Computed values

GaNiPtIr [P4/nmm] was studied in PBEsol+SOC, where its N(E) within ~0.2 eV of E_F equals 1.046 states/eV per atom, its largest single-site spin moment (m_max) equals 0.424 μ_B and its largest orbital moment magnitude on any atom equals 0.044 μ_B.